LaMoN2 in R-3m, using the InMoN2 cell parameters | r2SCAN | theoretical E_gap: 0.0 eV
Mg4NiPdGe2 in P-6m2 | PBEsol | theoretical E_gap: 0.0 eV
AlTaO4 in P1, using the GaTaO4 cell parameters | revPBE0 | theoretical E_gap: 5.3 eV
Na4CdAs2 in R-3m, +1.2% biaxial strain in the (0001) plane | GW (G₀W₀@r²SCAN) | theoretical E_gap: 1.4 eV